We ran PBE+D3(BJ) on SnGeSSe3 (space group P3m1) (-1.6% biaxial strain in the (0001) plane) and found that its ΔE vs. the undeformed cell is 5.383 meV per atom and its mean in-plane stress σ_∥ (positive = tensile) is -2.317 GPa.
We ran PET-OMat-S+D3(BJ) (machine-learned potential) on WMo2S4Se2 (space group Cm) (+1.5% uniaxial strain along [010]) and found that its ΔE vs. the undeformed cell is 2.303 meV per atom and its longitudinal stress in uniaxial tension (+) or compression (−) is 2.647 GPa.
We ran PET-MAD-S 1.6 (machine-learned potential) on intermetallic Pt3Zn3Sn2 (space group Pmm2) (+2% biaxial strain in the (010) plane) and found that its ΔE vs. the undeformed cell is 5.092 meV per atom and its mean in-plane stress σ_∥ (positive = tensile) is 2.433 GPa.
When intermetallic Cu15Al4 (space group P4/mmm) (+3% biaxial strain in the (001) plane) is calculated with DFT (r2SCAN) (remark: doubtful), the ΔE vs. the undeformed cell is 8.347 meV per atom.